Simulation summary

According to r2SCAN+SOC, As substituting for Se (site 2 of 3) in NiV2Se6 [C2/m] (1 in 18) has a mean density of states in a window of roughly ±0.4 eV centred on E_F of 0.371 states/eV per atom. At the r2SCAN+SOC level, Cu at the Pd position (next to 6 Ag and 6 Pd) in PtPd2Ag3 [P-3m1] (x_Cu = 8.33%) (remark: doubtful) shows a mean density of states in a window of roughly ±0.4 eV centred on E_F of 0.585 states/eV per atom. At the DFT (PBEsol) level, CaIrGa6 [P4/mmm] shows a mean density of states in a window of roughly ±0.4 eV centred on E_F of 0.328 states/eV per atom. According to r2SCAN meta-GGA, Hf2ZrScAl6 [C2] has a mean density of states in a window of roughly ±0.4 eV centred on E_F of 0.577 states/eV per atom and an enthalpy of mixing ΔH_mix from the C2 end members HfZrAl3 and HfScAl3 of 6.693 meV per atom. At the DFT (PBEsol) level, Nb3WMn8 [P3m1] shows a mean density of states in a window of roughly ±0.4 eV centred on E_F of 1.419 states/eV per atom. At the DFT (PBEsol) level, neutral Mn on the Sn site (6-fold site) in Mn3CuSn2S8 [R3m] (28-atom supercell) shows a mean density of states in a window of roughly ±0.4 eV centred on E_F of 0.543 states/eV per atom, a spin polarization P close to the Fermi level of -14.74 %, a net spin magnetization integrated over the cell of 8.898 μ_B and a largest local magnetic moment (spin contribution) of 1.829 μ_B. According to TPSS, TaSi2 [P3112] has a mean density of states in a window of roughly ±0.4 eV centred on E_F of 0.300 states/eV per atom. According to DFT-LDA, neutral Ga on the Mg site in MgLaCuGa [F-43m] (32-atom supercell) has a mean density of states in a window of roughly ±0.4 eV centred on E_F of 0.425 states/eV per atom. At the r2SCAN meta-GGA level, neutral Co on the Fe site (site 1 of 2) in FeCoNiB3 [Pm] (48-atom supercell) (remark: doubtful) shows a mean density of states in a window of roughly ±0.4 eV centred on E_F of 0.414 states/eV per atom and a largest local magnetic moment (spin contribution) of 1.885 μ_B. At the GFN1-xTB (tight binding) level, neutral Te on the S site (site 1 of 7) in ordered NbWS3.5Te0.5 [P3m1] (36-atom supercell) shows a mean density of states in a window of roughly ±0.4 eV centred on E_F of 0.622 states/eV per atom. According to HSE06 hybrid DFT, PtNi3Ge2 [P4mm] has a mean density of states in a window of roughly ±0.4 eV centred on E_F of 0.169 states/eV per atom, a modulus of rigidity (Hill average) of 52.54 GPa, a Hill-averaged Young's modulus of 144.6 GPa, an elastic stiffness constant C11 of 236.5 GPa, an elastic stiffness constant C12 of 179.9 GPa and an elastic stiffness constant C13 of 145.6 GPa. According to r2SCAN meta-GGA, ordered ZrNbFe2As0.5P1.5 [Pm] has a mean density of states in a window of roughly ±0.4 eV centred on E_F of 0.609 states/eV per atom and an enthalpy of mixing ΔH_mix from the Pmn21 end members ZrNbFe2P2 and ZrNbFe2As2 of 5.765 meV per atom. According to r2SCAN meta-GGA, a neutral Rh vacancy in IrRh2CoO8 [Cmmm] (24-atom cell) has a mean density of states in a window of roughly ±0.4 eV centred on E_F of 0.419 states/eV per atom, a spin polarization P close to the Fermi level of -17.50 % and a largest local magnetic moment (spin contribution) of 0.607 μ_B. According to HSE12s, Zr at the Sc position (8-fold site) in Sc3NiC4 [Immm] (1 in every 12 substituted) has a mean density of states in a window of roughly ±0.4 eV centred on E_F of 0.177 states/eV per atom. According to HISS, a neutral Cu vacancy in Zr3PtCu2Al3 [P31m] (27-atom cell) has a mean density of states in a window of roughly ±0.4 eV centred on E_F of 0.425 states/eV per atom. At the HSE06 hybrid DFT level, neutral Ga on the Cu site in CuGaSn2O6 [R3] (40-atom supercell) (remark: doubtful: the average over energy may be far from the value at the Fermi level itself, and can even change the other way) shows a mean density of states in a window of roughly ±0.4 eV centred on E_F of 0.002 states/eV per atom. According to HSE06 hybrid DFT, P at the As position in Mn4AlC2As [P-6m2] (1 in every 4 substituted) has a mean density of states in a window of roughly ±0.4 eV centred on E_F of 0.336 states/eV per atom, a spin polarization P close to the Fermi level of -4.02 %, a net spin magnetization integrated over the cell of 47.57 μ_B and a largest local magnetic moment (spin contribution) of 3.324 μ_B. At the DFT (PBEsol) level, a neutral Ru monovacancy in Nb2RuPd5 [Pbam] (32-atom supercell) shows a mean density of states in a window of roughly ±0.4 eV centred on E_F of 0.751 states/eV per atom. At the TM level, Nb2CSSe [P3m1] shows a mean density of states in a window of roughly ±0.4 eV centred on E_F of 0.270 states/eV per atom. According to HSE06 hybrid DFT, a neutral Ta monovacancy (6-fold site) in HfTa3C2 [P63/mmc] (48-atom supercell) has a mean density of states in a window of roughly ±0.4 eV centred on E_F of 0.479 states/eV per atom. At the HSE06 hybrid DFT level, Ti at the Hf position in Hf4Mn [I4/m] (1 in every 20 substituted) shows a mean density of states in a window of roughly ±0.4 eV centred on E_F of 0.673 states/eV per atom. At the r2SCAN+rVV10 level, the neutral O interstitial in Ba4Ni [Fdd2] (30-atom supercell) shows a mean density of states in a window of roughly ±0.4 eV centred on E_F of 0.924 states/eV per atom. At the r2SCAN+rVV10 level, RhPtNiAl3 [P4mm] shows a mean density of states in a window of roughly ±0.4 eV centred on E_F of 0.366 states/eV per atom. At the r2SCAN meta-GGA level, a neutral Ga vacancy in Mg5In2Ga [C2/m] (32-atom cell) shows a mean density of states in a window of roughly ±0.4 eV centred on E_F of 0.372 states/eV per atom.